Task: estimate the HSE06-D3(BJ)//r²SCAN+rVV10 with a ωB97M-V cluster correction result for the reaction SiH4(g) → SiH3* + H* (dissociative adsorption; SiH3 goes to the Ge atom and H to the Si atom) at two bonded surface atoms (bare Si and bare Ge) on otherwise H-terminated Si(110) (1.25 nm² simulation cell) (remark: r2SCAN+rVV10 missed its lab check on barriers).
Answer: activation barrier (from the adsorbed state) 0.59 eV, transition-state energy (relative to the separated reactants) 0.18 eV, reverse barrier 2.30 eV and overall barrier (largest rise from any state to a later one) 0.59 eV

Task: estimate the HSE06-D3(BJ)//r²SCAN+rVV10 result for the reaction O-H* + SiH2(NEt2)2 → O-SiH(NEt2)2* + H2 (first ligand exchange) on amorphous SiO2 with a surface OH density of 4.1 nm⁻² (computational cell spanning 1.45 nm^2) (remark: r2SCAN+rVV10 missed its lab check on barriers; one patch of a glass that a learned potential made).
Answer: activation barrier (from the adsorbed state) 1.46 eV, transition-state energy (relative to the separated reactants) 0.18 eV, reverse barrier (from the adsorbed products) 2.21 eV and overall barrier (largest rise from any state to a later one, desorption included) 1.46 eV

Task: estimate the HSE06-D3(BJ)//r²SCAN+rVV10 result for the etch step (*N)2GeF2 + H2O(g) → (*N)GeF2(OH) + *NH (H2O breaking the Ge-N back bond; once the site has reacted with 1 HF; Ge in place of the reacting Si atom; the site also has a dative bond to *NH2) on NH2/NH-terminated β-Si3N4(0001) (6.0 NH2/nm², 6.0 NH/nm²) (lateral cell size: 1.50 nm²) (remark: r2SCAN+rVV10 missed its lab check on barriers; a higher saddle may lie on the way).
Answer: activation barrier (from the adsorbed state) 1.32 eV, transition-state energy (relative to the separated reactants) 0.70 eV and reverse barrier 0.93 eV

Task: estimate the RPBE//r²SCAN+rVV10 result for the etch step (*Si)2(*SiH)SiH + HF(g) → (*Si)(*SiH)SiHF + *SiH (HF breaking the Si-Si back bond) on (2×1) Si(100) with H on every dimer atom, one each (in-plane supercell area: 1.18 nm2) (remark: r2SCAN+rVV10 missed its lab check on barriers).
Answer: activation barrier (from the adsorbed state) 1.71 eV, transition-state energy (relative to the separated reactants) 1.75 eV, reverse barrier 1.82 eV and overall barrier (largest rise from any state to a later one) 1.75 eV

Task: estimate the rev-vdW-DF2//r²SCAN+rVV10 result for the reaction H* + H* → H2(g) (recombinative desorption) at two bonded surface atoms (Ga-H and N-H) on otherwise clean (10-10)-oriented GaN surface (1.32 nm² simulation cell) (remark: r2SCAN+rVV10 missed its lab check on barriers).
Answer: activation barrier 2.39 eV and reverse barrier (from the adsorbed products) 0.75 eV

Q: What does r²SCAN+rVV10 give for the reaction OH* + MeSH → SMe* + H2O (MeSH = methanethiol) on amorphous HfO2 with 6.7 OH per nm² (1.19 nm² cell) (remark: this method missed its lab check on barriers; an unconfirmed saddle; one patch of a glass that a learned potential made; the saddle may be that of another motion)?
A: The activation barrier (from the adsorbed state) is 0.40 eV and the transition-state energy (relative to the separated reactants) is -0.46 eV.

Task: estimate the r²SCAN+rVV10 result for the reaction O-H* + TiCl4 → O-TiCl3* + HCl on amorphous Al2O3 with 7.2 OH/nm² (1.11 nm² periodic slab model) (remark: this method missed its lab check on barriers; one patch of a glass that a learned potential made; other bonds change too; the slab has a lower form).
Answer: activation barrier (from the adsorbed state) 0.49 eV and transition-state energy (relative to the separated reactants) -1.10 eV

Task: estimate the r²SCAN+rVV10 result for the etch step CCl4(g) → CCl3 (on 1 Ge) + Cl (on 1 Ge) (CCl4 breaking its C-Cl bond) on dimer-reconstructed clean (100) surface of germanium, p(2×2) with buckled dimers (in-plane supercell area: 1.28 nm2) (remark: not checked against measurements).
Answer: activation barrier (from the adsorbed state) 0.16 eV, transition-state energy (relative to the separated reactants) -0.31 eV, reverse barrier 2.61 eV and overall barrier (largest rise from any state to a later one) 0.16 eV